{"formula": "tetragonal AuAg2SiSe4", "sg": "I-42m, no. 121", "case": "(100) facet, slab thickness = 14.4 Å", "xc": "DFT (PBEsol)", "E_surf [J/m2]": 0.33}
{"formula": "TlIO4", "sg": "I41/a", "case": "(001) surface, 12.6 Å film", "xc": "r²SCAN+SOC", "E_surf [J/m2]": 0.18}
{"formula": "CaPd2InGa", "sg": "P4/nmm", "case": "(100) surface, 6.5 Å film", "xc": "hybrid DFT (HSE06)", "remark": "doubtful: it includes the strain energy of another functional's geometry", "E_surf [J/m2]": 0.90}
{"formula": "orthorhombic W5Ag", "sg": "Cmmm, no. 65", "case": "(010) facet, slab thickness = 13.9 Å", "xc": "hybrid DFT (HSE06)", "remark": "doubtful: it includes the strain energy of another functional's geometry", "E_surf [J/m2]": 4.64}